tetragonal (P42/nmc) Hf0.5Zr0.5O2 with Y on 6.25% of the cation sites and compensating vacancies on 1.56% of the O sites, clamped to the polar phase's (111) plane at -2% biaxial strain, in its own lowest orientation, one quasi-random Hf15Zr15Y2O63 cell | r²SCAN (remark: the same calculation in r2SCAN+rVV10 missed its lab check; the tetragonal cell is distorted, and is tetragonal only on average) | mean static dielectric constant at fixed strain: 35.0 | static ε_zz at fixed strain, z along the film normal and the fourfold axis at about 55° to z: 36.9 | minimum principal static dielectric constant (clamped, constant strain): 19.6 | ε_2^S (static, ε_1^S ≤ ε_2^S ≤ ε_3^S, principal values): 41.2 | largest principal static relative permittivity ε^S: 44.1
amorphous phase of In-Ga-Zn-O with 10:1:1 cation stoichiometry, In atom (bonded to 7 O at 2.17 to 2.44 Å), pristine, quenched model 3 | LAK on r²SCAN geometries (remark: such values missed their lab check, which had only other elements; a learned potential made the glass) | ¹¹⁵In nuclear quadrupole coupling constant (C_Q): -119 MHz
Cp adsorbed on Ni/Si-terminated NiSi(111) | optB88-vdW//rev-vdW-DF2 (remark: the same calculation in rev-vdW-DF2 missed its lab check) | E_form using CH4 gas and H2 gas as references: 4.32 eV
amorphous indium-zinc oxide (1:3 In:Zn), H atom (neighbours Zn at 1.57 Å (which has 3 O), In at 2.09 Å (6 O); nearest O at 2.26 and 2.45 Å) at an O vacancy holding one H (charge -1; as H on metal; the missing O was bonded to 1 In and 3 Zn; nearest metals In at 1.4 Å, Zn at 1.8 Å, Zn at 2.1 Å, Zn at 2.7 Å and Zn at 3.3 Å) | r²SCAN (remark: such values missed their lab check, which had only other elements; a learned potential made the glass; it may ionize in a larger cell; metals trap two of the electrons, and in HSE06 such forms are almost never as stable as charge +1) | ²H quadrupolar coupling constant (C_Q): 0.065 MHz | asymmetry parameter η of the electric field gradient tensor: 0.32